DFT results

Compound & Space group & Method & Volume [Å³ per atom] \\
\hline
Fe₃Na₂O₆ & P-1, No. 2 & r2SCAN meta-GGA & 11 \\
Fe₄PbSrO₈ & P31m, No. 157 & r2SCAN meta-GGA & 15 \\
BiPdCs₂As & Ama2, No. 40 & r2SCAN meta-GGA & 38 \\
TeS & P3₁21, No. 152 & GGA-PBE & 31 \\
CrMoB₄ & P6/mmm, No. 191 & r2SCAN meta-GGA & 8 \\
BaZnAs & I-4m2 & r2SCAN meta-GGA & 28 \\
Sr2Cu3 & R-3m & r2SCAN meta-GGA & 31 \\
HfGeS3 & P21/m & HSE06+D3 & 21 \\